Computed values

compound, space group, method, result
SrGa2SnO6, R-3, DFT-r2SCAN, mean Bader charge (Sr) 1.69 e; mean Bader charge (Ga) 1.95 e; mean Bader charge (Sn) 2.53 e; mean Bader charge (O) -1.35 e
orthorhombic LaZrNi10, #47, DFT-r2SCAN, mean Bader charge (La) 1.43 e; mean Bader charge (Zr) 1.77 e; mean Bader charge (Ni) -0.32 e
Sc2Mg3Ag4, P-3m1, DFT-r2SCAN, mean Bader charge (Sc) 1.50 e; mean Bader charge (Mg) 1.41 e; mean Bader charge (Ag) -1.81 e
orthorhombic Ca2AuN, #63, DFT-r2SCAN, mean Bader charge (Ca) 1.41 e; mean Bader charge (Au) -0.86 e; mean Bader charge (N) -1.95 e
orthorhombic FeAmO3, #62, r2SCAN+U, mean Bader charge (Fe) 1.88 e; mean Bader charge (Am) 2.09 e; mean Bader charge (O) -1.32 e
cubic LaScGaAl, #216, DFT-r2SCAN, mean Bader charge (La) 1.04 e; mean Bader charge (Sc) 1.37 e; mean Bader charge (Ga) -1.24 e; mean Bader charge (Al) -1.18 e
monoclinic Cr2Co5Ni4, #12, DFT-r2SCAN, mean Bader charge (Cr) 0.72 e; mean Bader charge (Co) -0.05 e; mean Bader charge (Ni) -0.29 e
monoclinic Rb3LaCe2Te6, #12, r2SCAN+rVV10, mean Bader charge (Rb) 0.78 e; mean Bader charge (La) 1.77 e; mean Bader charge (Ce) 1.73 e; mean Bader charge (Te) -1.26 e
MgAg4, C2/m, DFT-r2SCAN, mean Bader charge (Mg) 1.54 e; mean Bader charge (Ag) -0.39 e
IrVTe4, Cm, r2SCAN+rVV10, mean Bader charge (Ir) -0.46 e; mean Bader charge (V) 1.13 e; mean Bader charge (Te) -0.17 e
Ba3YTc2O9, P63/mmc, DFT-r2SCAN, mean Bader charge (Ba) 1.60 e; mean Bader charge (Y) 2.19 e; mean Bader charge (Tc) 2.13 e; mean Bader charge (O) -1.25 e
tetragonal YB2C, #135, DFT-r2SCAN, mean Bader charge (Y) 1.76 e; mean Bader charge (B) 0.37 e; mean Bader charge (C) -2.51 e
tetragonal La12ScAl3, #123, DFT-r2SCAN, mean Bader charge (La) 0.39 e; mean Bader charge (Sc) 0.01 e; mean Bader charge (Al) -1.57 e
Y12Fe5C15, P-62m, DFT-r2SCAN, mean Bader charge (Y) 1.77 e; mean Bader charge (Fe) 0.27 e; mean Bader charge (C) -1.50 e
monoclinic Sc6SnSb5, #12, r2SCAN+rVV10, mean Bader charge (Sc) 1.56 e; mean Bader charge (Sn) -1.55 e; mean Bader charge (Sb) -1.56 e
monoclinic ScInCrF6, #5, r2SCAN+U, mean Bader charge (Sc) 2.24 e; mean Bader charge (In) 0.98 e; mean Bader charge (Cr) 1.59 e; mean Bader charge (F) -0.80 e
C9H10ClNO5S, P-1, r2SCAN+rVV10, mean Bader charge (C) 0.19 e; mean Bader charge (H) 0.16 e; mean Bader charge (O) -0.96 e; mean Bader charge (N) 0.38 e; mean Bader charge (S) 1.26 e; mean Bader charge (Cl) -0.20 e
tetragonal Sr2PdPt3As4, #115, DFT-r2SCAN, mean Bader charge (Sr) 1.44 e; mean Bader charge (Pd) -0.28 e; mean Bader charge (Pt) -0.73 e; mean Bader charge (As) -0.10 e
monoclinic Sc2NiCu6, #12, DFT-r2SCAN, mean Bader charge (Sc) 1.51 e; mean Bader charge (Ni) -0.68 e; mean Bader charge (Cu) -0.39 e
Sc3IrAl3Ge2, P-62m, DFT-r2SCAN, mean Bader charge (Sc) 1.54 e; mean Bader charge (Ir) -4.57 e; mean Bader charge (Al) 1.63 e; mean Bader charge (Ge) -2.47 e
tetragonal Ni2RhPtGe2, #99, DFT-r2SCAN, mean Bader charge (Ni) -0.02 e; mean Bader charge (Rh) -0.20 e; mean Bader charge (Pt) -0.53 e; mean Bader charge (Ge) 0.38 e
tetragonal CrAg8, #139, DFT-r2SCAN, mean Bader charge (Cr) 0.75 e; mean Bader charge (Ag) -0.09 e
monoclinic CuNb4Se8, #12, r2SCAN+rVV10, mean Bader charge (Cu) 0.54 e; mean Bader charge (Nb) 1.46 e; mean Bader charge (Se) -0.80 e
tetragonal La2Co3NiAs4, #115, DFT-r2SCAN, mean Bader charge (La) 1.54 e; mean Bader charge (Co) -0.07 e; mean Bader charge (Ni) -0.11 e; mean Bader charge (As) -0.69 e